Computed values

## NbOF₃ in P4₂/mnm
r²SCAN+rVV10 results
average Bader charge of Nb: 3.04 e
average Bader charge of O: -1.11 e
average Bader charge of F: -0.65 e

## Mg4In5Bi in Pmmm
r2SCAN results
average Bader charge of Mg: 1.37 e
average Bader charge of In: -1.05 e
average Bader charge of Bi: -0.24 e

## Pd₆ZrSi₄ in P6̄m2
r2SCAN results
average Bader charge of Zr: 1.68 e
average Bader charge of Pd: -0.64 e
average Bader charge of Si: 0.53 e

## Al₃Ti₁₀Sb₃ in P6̄2m
r2SCAN results
average Bader charge of Ti: 0.92 e
average Bader charge of Al: -1.26 e
average Bader charge of Sb: -1.82 e

## GaPdCa₂ in P2₁/m
r2SCAN results
average Bader charge of Ca: 1.34 e
average Bader charge of Pd: -1.65 e
average Bader charge of Ga: -1.03 e

## Bi₄In₂SrBa₂ in C2/m
r²SCAN+rVV10 results
average Bader charge of Ba: 1.28 e
average Bader charge of Sr: 1.35 e
average Bader charge of In: 0.13 e
average Bader charge of Bi: -1.04 e

## Nb₄KO₅F in P4/mmm
r2SCAN results
average Bader charge of K: 0.88 e
average Bader charge of Nb: 1.59 e
average Bader charge of O: -1.29 e
average Bader charge of F: -0.81 e

## Mg3Hf5 in Pmm2
r2SCAN results
average Bader charge of Mg: 1.20 e
average Bader charge of Hf: -0.69 e